## LaLi2NaP2 [P-3m1, trigonal]
PET-OMat-S+D3(BJ) (machine-learned potential) results
compression modulus: 58 GPa

## Lu3LaO6 [Pmn2_1, orthorhombic], biaxially strained by -1% in the (100) plane
r2SCAN meta-GGA results
cell length a: 3.321 Å
length of lattice vector b: 5.906 Å
unit cell dimension c: 13.03 Å
theoretical density: 9.877 g/cc
nearest-neighbor distance averaged over all atoms: 2.256 Å
shortest O–neighbor distance in the first coordination shell: 2.165 Å